Relaxed structures from a DFT study of Mg on Al's site next to Si on Al's site in Al2O3 (R-3c)

They can include metastable forms, forms that only their symmetry keeps from distorting, and reference structures, such as a clean host or a free molecule. Many lattices were held, and may come from another functional. Learned potentials proposed many of the starting structures, and made any amorphous part.

A supercell with the defect (74 Al, 1 Mg, 114 O and 1 Si atoms, charge -1, net moment 1 μB), relaxed in HSE06:
190
Lattice="4.7596 10.9917 -4.3321 7.1393 -9.6178 -4.3321 -11.8989 -1.374 -4.3321" pbc="T T T"
Al -0.021 0.022 -11.123
Al 0.008 -2.735 -10.593
Al -2.388 1.376 -10.601
Si 2.372 1.356 -10.32
O -0.919 -4.102 -9.759
O -3.104 -2.852 -9.751
O -3.105 5.376 -9.751
O -3.106 -5.378 -9.75
O 1.656 -2.855 -9.744
O 4.031 -1.297 -9.737
O -0.713 -1.244 -9.749
O -3.298 0 -9.746
O 1.484 0.016 -9.68
O 6.193 0.008 -9.743
O 3.939 1.162 -9.723
O -0.723 1.261 -9.749
O 1.657 2.797 -9.667
O -3.112 2.856 -9.746
O -0.925 4.11 -9.745
Al -4.753 -5.492 -8.902
Al -0.003 -5.484 -8.913
Al -2.379 -1.367 -8.908
Al 2.407 -1.412 -8.866
Al 7.131 -1.371 -8.907
Al -4.768 2.743 -8.909
Al -0.034 2.746 -8.867
Mg 4.776 2.772 -8.947
Al -2.377 6.865 -8.912
Al -4.781 -8.237 -8.456
Al -4.755 8.225 -8.454
Al -2.381 -4.104 -8.437
Al 2.38 -4.136 -8.422
Al -4.763 0 -8.422
Al -0.017 -0.007 -8.404
Al 4.771 0.001 -8.388
Al 9.509 0 -8.431
Al -2.39 4.122 -8.427
Al 2.406 4.127 -8.404
O -3.976 -9.66 -7.722
O -1.625 -8.229 -7.701
O -3.953 9.639 -7.697
O -6.426 -8.351 -7.587
O -4.033 -6.765 -7.571
O 0.74 -6.739 -7.591
O -6.217 -5.496 -7.578
O -1.454 -5.451 -7.611
O 3.306 -5.497 -7.582
O -4.03 -4.23 -7.587
O 0.733 -4.222 -7.584
O 5.49 -4.23 -7.581
O -6.408 -2.637 -7.583
O -1.649 -2.623 -7.588
O 3.109 -2.649 -7.57
O 7.871 -2.635 -7.582
O -3.836 -1.375 -7.578
O 0.922 -1.378 -7.575
O 5.684 -1.388 -7.575
O 10.44 -1.365 -7.584
O -6.408 -0.113 -7.577
O -1.658 -0.108 -7.58
O 3.108 -0.125 -7.557
O 7.863 -0.117 -7.582
O -4.029 1.483 -7.579
O 0.712 1.474 -7.557
O 10.219 1.48 -7.585
O -6.209 2.747 -7.583
O -1.467 2.747 -7.577
O 8.06 2.746 -7.579
O -4.03 4.007 -7.578
O 0.722 4.007 -7.576
O -6.413 5.612 -7.577
O -1.648 5.597 -7.583
O 3.111 5.621 -7.575
O -3.834 6.848 -7.593
O 0.922 6.868 -7.582
O -6.403 8.135 -7.571
O -1.639 8.112 -7.58
O 5.496 1.435 -7.518
O 3.251 2.762 -7.513
O 5.525 4.047 -7.517
Al -2.347 -6.845 -6.784
Al -2.405 9.595 -6.765
Al -7.146 -6.874 -6.745
Al 2.392 -6.88 -6.733
Al 4.762 -2.753 -6.729
Al -4.766 -2.749 -6.74
Al -0.001 -2.748 -6.735
Al 9.525 -2.747 -6.746
Al -7.145 1.373 -6.74
Al -2.388 1.373 -6.732
Al 2.378 1.382 -6.707
Al 7.132 1.371 -6.732
Al -4.759 5.494 -6.741
Al 0.002 5.494 -6.74
Al 4.77 5.496 -6.727
Al 2.376 -9.612 -6.258
Al -4.764 -5.505 -6.257
Al -0.005 -5.491 -6.261
Al 4.766 -5.49 -6.259
Al -2.384 -1.377 -6.258
Al 7.14 -1.375 -6.256
Al -4.761 2.748 -6.261
Al 4.758 2.749 -6.297
Al -2.379 6.858 -6.262
Al 2.381 6.871 -6.26
Al 7.139 6.869 -6.259
Al -7.152 -1.368 -6.245
Al 2.379 -1.372 -6.237
Al -9.518 2.739 -6.249
Al 0 2.748 -6.239
O 1.764 -8.11 -5.452
O 6.365 -8.12 -5.469
O -1.006 -6.789 -5.46
O -8.05 -2.787 -5.459
O -7.841 2.671 -5.463
O 4.032 -9.739 -5.423
O 3.862 -6.842 -5.415
O -3.143 -5.616 -5.409
O 1.644 -5.598 -5.413
O 6.411 -5.593 -5.417
O -5.487 -4.014 -5.419
O -0.734 -3.997 -5.419
O 4.033 -4.006 -5.415
O -3.303 -2.752 -5.417
O 1.456 -2.748 -5.412
O 6.22 -2.749 -5.413
O -10.241 -1.496 -5.431
O -5.491 -1.488 -5.41
O -0.731 -1.482 -5.419
O 4.034 -1.486 -5.41
O -7.866 0.124 -5.424
O -3.109 0.107 -5.421
O 1.647 0.109 -5.406
O 6.423 0.097 -5.394
O -10.455 1.375 -5.43
O -5.673 1.376 -5.415
O -0.928 1.372 -5.413
O 3.832 1.376 -5.397
O -3.108 2.637 -5.421
O 1.633 2.634 -5.387
O 6.412 2.629 -5.403
O -5.484 4.241 -5.418
O -0.731 4.236 -5.415
O 4.034 4.241 -5.402
O -3.3 5.49 -5.414
O 1.458 5.496 -5.418
O 6.223 5.514 -5.392
O -0.727 6.756 -5.416
O 4.029 6.766 -5.413
O 6.406 8.348 -5.415
O 1.645 8.354 -5.417
O 3.838 9.62 -5.414
Al 4.744 -8.237 -4.588
Al -2.385 -4.133 -4.579
Al 2.378 -4.126 -4.57
Al -4.758 0.002 -4.568
Al -0.002 -0.003 -4.564
Al 4.763 0.006 -4.567
Al -2.379 4.119 -4.571
Al 2.385 4.123 -4.57
Al 4.756 8.246 -4.572
Al -9.523 0.003 -4.453
Al 2.362 -6.878 -4.091
Al -4.759 -2.751 -4.093
Al -0.005 -2.749 -4.089
Al 4.759 -2.746 -4.085
Al -7.128 1.392 -4.113
Al -2.374 1.374 -4.093
Al 2.382 1.376 -4.076
Al 0.003 5.498 -4.091
Al 4.76 5.494 -4.088
O 3.103 -2.862 -3.255
O 0.725 -1.266 -3.253
O -1.458 -0.007 -3.259
O 3.304 -0.002 -3.252
O -4.016 1.26 -3.275
O 0.726 1.257 -3.253
O -1.645 2.869 -3.265
O 3.106 2.866 -3.25
O 0.921 4.129 -3.251
O 3.105 5.392 -3.255
O 3.107 -5.38 -3.25
O 0.919 -4.115 -3.244
O -1.656 -2.855 -3.25
O -4.035 -1.265 -3.249
O -6.225 0.008 -3.235
Al -2.38 -1.369 -2.41
Al 2.378 -1.368 -2.411
Al 0.006 2.746 -2.413
Al 0.009 0.01 -1.914
